Computed values

## missing Ge atom close to the HfO2/Ge(001) heterointerface, in Ge, 1.8 Å from interface 1 (upper Ge(001) face in contact with HfO2), site coordinated by 4 Ge
hybrid DFT (HSE06) results
remark: one site in one model; one charge is only metastable; includes a wider rearrangement of the stack; not converged with the cell's size; this method missed its lab check; includes rebonding
energy level above the valence band of germanium for a vertical change of charge state from -3 to -2: 0.81 eV
lattice relaxation energy following the vertical -3 → -2 transition: 1.26 eV
configuration-coordinate difference ΔQ between the -2 and -3 charge states: 29.4 amu^½ Å